DFT results

Compound & System & Method & Remark & Nuclear quadrupole coupling constant C_Q of ⁷¹Ga [MHz] & Quadrupolar asymmetry \\
\hline
InGaZnO4 with an amorphous structure & Ga atom (bonded to 4 O; 3.82 Å from the defect) at an O vacancy holding one H (charge +1; as H on metal; the missing O was bonded to 3 In and 1 Ga; nearest metals In at 2.1 Å, In at 2.2 Å, Ga at 2.3 Å, In at 2.3 Å and Ga at 3.3 Å) & r2SCAN & such values missed their lab check; a learned potential made the glass & 24.8 & 0.76 \\